DFT results

| formula | space group | system | theory | result |
|---|---|---|---|---|
| AgCd<sub>2</sub>AlSe<sub>4</sub> | I-42m | neutral Se vacancy (VSe), 32-site supercell | hybrid DFT (HSE06) | calculated largest eigenvalue gap in the neighborhood of the Fermi level 2.029 eV; calculated ε(lowest unoccupied) − ε(highest occupied) 2.029 eV |
| ordered AlP<sub>0.5</sub>As<sub>0.5</sub> | R-3m | (11-20) facet, 3.6 Å thick film | DFT (LDA) | ionization energy 4.78 eV |
| Au14AgAl | P4/mmm | neutral Au vacancy (site 4 of 5), 32-atom cell | v2-sregTM | average DOS within approximately ±0.4 eV of the Fermi level 0.300 states/eV per atom |
| ordered Rb<sub>2</sub>Cd<sub>0.5</sub>Zn<sub>0.5</sub>Sn | C2/m | Cu incorporated on the Zn sublattice (CuZn), 1 in every 4 substituted | SevenNet-l3i5+D3(BJ) (machine-learned potential) | energy of substitution 0.76 eV |
| Cs<sub>2</sub>RbFeF<sub>6</sub> | Fm-3m | (1 1 0) facet, 9.7 Å thick film | r2SCAN+rVV10 | E<sub>surf</sub> 0.44 J/m² |
| La<sub>5</sub>Ru<sub>2</sub>Au | Fmmm | neutral Au-on-Ru antisite (AuRu), 32-atom simulation cell, with respect to the elemental phases | DFT-PBEsol | defect formation energy -0.67 eV |
| Rh3Sn4 | R-3m | (11-20) surface, 10.2 Å film | r2SCAN+rVV10 | E<sub>vac</sub> − E<sub>F</sub> 4.53 eV |
| ScZr<sub>6</sub>N<sub>8</sub> | Fm-3m | neutral N vacancy (VN) (6-fold site), 30-site supercell | DFT-PBEsol | average DOS within approximately ±0.4 eV of the Fermi level 0.177 states/eV per atom |